Computed values

monoclinic ZrHf2U3N6 (C2/m, #12) | r2SCAN | abs(m_spin) on U (SOC) 1.53 Bohr magnetons | net spin moment μ_S from a spin-orbit calculation 6.11 μB per formula unit
K2AcPaTe4 (P2/m) | r²SCAN+rVV10 | abs(m_spin) on Pa (SOC) 1.44 Bohr magnetons | net spin moment μ_S from a spin-orbit calculation 1.88 μB per formula unit
TiTaMn4 (F-43m) | r2SCAN | abs(m_spin) on Ti (SOC) 0.37 Bohr magnetons | abs(m_spin) on Mn (SOC) 2.23 Bohr magnetons
orthorhombic TiI2Cl (Cmcm, #63) | r²SCAN+U+rVV10 | abs(m_spin) on Ti (SOC) 0.79 Bohr magnetons
orthorhombic CuTl2Cl2F2 (Cmce, #64) | r²SCAN+U+rVV10 | abs(m_spin) on Cu (SOC) 0.70 Bohr magnetons
Nb2VIr (P42/mmc) | r2SCAN | abs(m_spin) on V (SOC) 0.76 Bohr magnetons
rhombohedral SnNp3Cs3S8 (R-3m, #166) | r²SCAN+rVV10 | abs(m_spin) on Np (SOC) 3.21 Bohr magnetons
cubic GaIrFeNb (F-43m, #216) | r2SCAN | abs(m_spin) on Fe (SOC) 2.32 Bohr magnetons
stannite MnCu2GeTe4 | r²SCAN+rVV10 | abs(m_spin) on Mn (SOC) 4.31 Bohr magnetons
Ba2CaNpS6 (P21/c) | r²SCAN+rVV10 | abs(m_spin) on Np (SOC) 1.41 Bohr magnetons
rhombohedral PuY3Rb3Se8 (R-3m, #166) | r²SCAN+rVV10 | abs(m_spin) on Pu (SOC) 3.98 Bohr magnetons | net spin moment μ_S from a spin-orbit calculation 3.88 μB per formula unit
Fr2USe3 (Cmcm) | r²SCAN+rVV10 | abs(m_spin) on U (SOC) 1.78 Bohr magnetons